Within GGA-PBEsol, Pt3Cd7 intermetallic (space group Im-3m, cubic) is found to have a near-Fermi-level density of states (DOS, window half-width ≈ 0.4 eV) of 0.387 states/eV per atom.

Hf3Ti4N7 (hafnium titanium nitride) (space group Immm, orthorhombic) (applied [100]–[010] shear of +3.6%) was studied in GGA-PBE, where its near-Fermi-level density of states (DOS, window half-width ≈ 0.4 eV) equals 0.389 states/eV per atom, its strain energy per atom equals 6.265 meV per atom and its σ_shear equals 5.246 GPa.

Within GGA-PBE, MnFePtNi9 intermetallic (space group P4mm, tetragonal) is found to have a near-Fermi-level density of states (DOS, window half-width ≈ 0.4 eV) of 1.126 states/eV per atom, a spin polarization P close to the Fermi level of -40.13 % and a maximum local spin moment of 3.254 μB.

Within GFN1-xTB (tight binding), Si2CGe (space group P3m1, trigonal) (applied [11-20]–[1-100] shear of +3%) is found to have a near-Fermi-level density of states (DOS, window half-width ≈ 0.4 eV) of 0.114 states/eV per atom, a strain energy per atom of 2.727 meV per atom and a σ_shear of 1.786 GPa.

Within GGA-PBE, Ba3Pb2SnO9 (barium lead tin oxide) (space group Cmmm, orthorhombic) (P = 10 GPa) (remark: doubtful) is found to have a near-Fermi-level density of states (DOS, window half-width ≈ 0.4 eV) of 0.051 states/eV per atom.

Within rev-vdW-DF2, GaAl2B3N6 (space group P3m1, trigonal) is found to have a near-Fermi-level density of states (DOS, window half-width ≈ 0.4 eV) of 0.046 states/eV per atom.

Rh3Te8 (rhodium telluride) (space group R-3, rhombohedral) (-2.25% uniaxial deformation along [1-100]) was studied in PW91, where its near-Fermi-level density of states (DOS, window half-width ≈ 0.4 eV) equals 0.330 states/eV per atom, its strain energy per atom equals 3.970 meV per atom and its σ (uniaxial, tension positive) equals -2.241 GPa.

SnGeSi (space group Pmm2, orthorhombic) (uniaxial [001] strain of +1.5%, laterally clamped) was studied in SCAN, where its near-Fermi-level density of states (DOS, window half-width ≈ 0.4 eV) equals 0.087 states/eV per atom, its strain energy per atom equals 1.854 meV per atom and its σ (uniaxial, tension positive) equals 1.487 GPa.

Within GGA-PBE, Fe3Au3O8 (space group R32) (-3% biaxial strain in the (0001) plane) is found to have a near-Fermi-level density of states (DOS, window half-width ≈ 0.4 eV) of 0.571 states/eV per atom, a spin polarization P close to the Fermi level of -58.61 %, a maximum local spin moment of 2.427 μB and an average in-plane stress (tensile positive) of -4.348 GPa.

NbW3S8 (niobium tungsten sulfide) (space group Cm, monoclinic) was studied in LDA, where its near-Fermi-level density of states (DOS, window half-width ≈ 0.4 eV) equals 0.310 states/eV per atom.

Y3Au4 intermetallic (space group R-3, rhombohedral) was studied in LDA, where its near-Fermi-level density of states (DOS, window half-width ≈ 0.4 eV) equals 0.622 states/eV per atom.

Within GGA-PBEsol, CoAgAl2 intermetallic (space group P4/mmm, tetragonal) (ferromagnetic (100) sheets with alternating magnetization) is found to have a near-Fermi-level density of states (DOS, window half-width ≈ 0.4 eV) of 0.456 states/eV per atom, a maximum local spin moment of 0.193 μB and an E − E(FM start) of 17.66 meV per Co atom.

LaFe4P12 (lanthanum iron phosphide) (space group Im-3, cubic) (under biaxial strain of +1% in the (001) plane) was studied in vdW-DF2 (remark: doubtful), where its near-Fermi-level density of states (DOS, window half-width ≈ 0.4 eV) equals 0.300 states/eV per atom.

Within r²SCAN, Cu2CdSnO4 (copper cadmium tin oxide) (space group P312, trigonal) is found to have a near-Fermi-level density of states (DOS, window half-width ≈ 0.4 eV) of 0.143 states/eV per atom.

MnCo intermetallic (space group Amm2, orthorhombic) was studied in r²SCAN, where its near-Fermi-level density of states (DOS, window half-width ≈ 0.4 eV) equals 0.883 states/eV per atom and its maximum local spin moment equals 2.435 μB.

Within LDA, Ta2MoCo9 intermetallic (space group R3m, rhombohedral) (under biaxial strain of +0.8% in the (0001) plane) is found to have a near-Fermi-level density of states (DOS, window half-width ≈ 0.4 eV) of 0.982 states/eV per atom, a strain energy per atom of 2.726 meV per atom and an average in-plane stress (tensile positive) of 4.642 GPa.

Within GGA-PBEsol, Fe5B2Ge (space group I4/mcm, tetragonal) is found to have a near-Fermi-level density of states (DOS, window half-width ≈ 0.4 eV) of 0.886 states/eV per atom, a spin polarization P close to the Fermi level of -41.59 % and a maximum local spin moment of 2.174 μB.

Within PBE+D3(BJ), TaW3S8 (tantalum tungsten sulfide) (space group Pmm2, orthorhombic) (remark: doubtful) is found to have a near-Fermi-level density of states (DOS, window half-width ≈ 0.4 eV) of 0.220 states/eV per atom.

Within r²SCAN, Au2CuSn3 intermetallic (space group P63/mcm, hexagonal) is found to have a near-Fermi-level density of states (DOS, window half-width ≈ 0.4 eV) of 0.335 states/eV per atom.

Within GGA-PBE, Fe3Ni3P4Cl4 (space group Imm2, orthorhombic) (remark: not the ground state) is found to have a near-Fermi-level density of states (DOS, window half-width ≈ 0.4 eV) of 0.745 states/eV per atom, a spin polarization P close to the Fermi level of -9.87 % and a maximum local spin moment of 2.284 μB.

Within revPBE, Ta5MoC6 (tantalum molybdenum carbide) (space group C2/m, monoclinic) (applied [010]–[001] shear of +5.4%) is found to have a near-Fermi-level density of states (DOS, window half-width ≈ 0.4 eV) of 0.344 states/eV per atom.

Within r²SCAN, Mn3PdN (space group P-4m2) is found to have a near-Fermi-level density of states (DOS, window half-width ≈ 0.4 eV) of 0.418 states/eV per atom and a maximum local spin moment of 3.663 μB.

Within r²SCAN, TiTa7Al2C6 (titanium tantalum aluminum carbide) (space group P3m1, trigonal) (under biaxial strain of -1.5% in the (0001) plane) is found to have a near-Fermi-level density of states (DOS, window half-width ≈ 0.4 eV) of 0.244 states/eV per atom, a strain energy per atom of 9.483 meV per atom and an average in-plane stress (tensile positive) of -8.041 GPa.

NaMg14Nb intermetallic (space group P-6m2, hexagonal) was studied in r²SCAN, where its near-Fermi-level density of states (DOS, window half-width ≈ 0.4 eV) equals 0.503 states/eV per atom.

Within GGA-PBEsol, ordered Zr0.5Ti0.5Si2 (space group C2/m, monoclinic) (under biaxial strain of -1% in the (010) plane) is found to have a near-Fermi-level density of states (DOS, window half-width ≈ 0.4 eV) of 0.291 states/eV per atom, a strain energy per atom of 2.418 meV per atom and an average in-plane stress (tensile positive) of -2.593 GPa.

ordered Ni2Ge0.25Si0.75 (space group Imm2, orthorhombic) (P = 6 GPa) was studied in GGA-PBEsol, where its near-Fermi-level density of states (DOS, window half-width ≈ 0.4 eV) equals 0.493 states/eV per atom.

Within r²SCAN, CoPdNi2Si8 (cobalt palladium nickel silicide) (space group Cm, monoclinic) (+1.6% equibiaxial strain in (001), other strain components zero) is found to have a near-Fermi-level density of states (DOS, window half-width ≈ 0.4 eV) of 0.205 states/eV per atom, a strain energy per atom of 7.292 meV per atom and an average in-plane stress (tensile positive) of 5.376 GPa.

Within rev-vdW-DF2, FeSe (iron selenide) (space group Cmme, orthorhombic) (under biaxial strain of -1.2% in the (001) plane) is found to have a near-Fermi-level density of states (DOS, window half-width ≈ 0.4 eV) of 0.666 states/eV per atom, a maximum local spin moment of 1.346 μB, a strain energy per atom of 2.242 meV per atom and an average in-plane stress (tensile positive) of -1.611 GPa.

Within GGA-PBE, RuCoNi2Si8 (ruthenium cobalt nickel silicide) (space group P2/m, monoclinic) (-4.5% equibiaxial strain in (001), other strain components zero) is found to have a near-Fermi-level density of states (DOS, window half-width ≈ 0.4 eV) of 0.237 states/eV per atom, a strain energy per atom of 69.06 meV per atom and an average in-plane stress (tensile positive) of -20.34 GPa.

Fe2OSe (space group Cmmm, orthorhombic) was studied in r²SCAN, where its near-Fermi-level density of states (DOS, window half-width ≈ 0.4 eV) equals 0.365 states/eV per atom and its maximum local spin moment equals 2.945 μB.

Within GGA-PBEsol, NbO2 (niobium oxide) (space group Pbca, orthorhombic) is found to have a near-Fermi-level density of states (DOS, window half-width ≈ 0.4 eV) of 0.544 states/eV per atom.

Sr3TiMoO7 (strontium titanium molybdenum oxide) (space group I4mm, tetragonal) (under biaxial strain of +3% in the (100) plane) was studied in GGA-PBEsol, where its near-Fermi-level density of states (DOS, window half-width ≈ 0.4 eV) equals 0.232 states/eV per atom.